First-principles data

formula & space group & method & result & lab value \\
\hline
Ba2IrO5 & Pnma, orthorhombic & r2SCAN & mean atomic spin moment of iridium including its induced spin density 2.76 Bohr magnetons & - \\
samarium oxysulfide (Sm2O2S) & P-3m1, trigonal & r2SCAN & shear modulus G 64.7 GPa; E-modulus 165 GPa; Poisson ratio 0.27; mass density 6.83 g/cc; bulk modulus 121 GPa; universal anisotropy factor A_U 0.10 & density = 6.9 g/cm³ (hexagonal) \\
Sr2Ir3PdGe4 & P-4m2, tetragonal & r2SCAN & mean atoms-in-molecules (AIM) charge on Sr 1.41 e; mean atoms-in-molecules (AIM) charge on Ir -1.12 e; mean atoms-in-molecules (AIM) charge on Pd -0.46 e; mean atoms-in-molecules (AIM) charge on Ge 0.25 e & - \\
Mg9In2Al & P4/mmm, tetragonal & r2SCAN & interband part of Im ε(ω) at a photon energy of 3 eV 5.8; interband part of Im ε(ω) at a photon energy of 5 eV 0.98 & - \\